{"compound": "Ag2BiSbF8", "space_group": "I4/mmm, No. 139", "method": "r2SCAN", "remark": "doubtful: the cell and its end members may not have kept one structure", "energy of mixing from AgBiF4 and AgSbF4 in the P4/mmm structure [meV/atom]": 0.057}